{"compound": "SrBiO3", "space_group": "P21/c", "method": "r2SCAN with the gap of HSE06, with independent particles", "largest principal value of the long-wavelength refractive index n∞": 2.43, "oscillator energy in the single-oscillator model of refractive index dispersion [eV]": 4.1}
{"compound": "ZrSe5", "space_group": "Cmcm", "method": "r2SCAN+D4", "shear modulus [GPa]": 13, "Young modulus [GPa]": 34}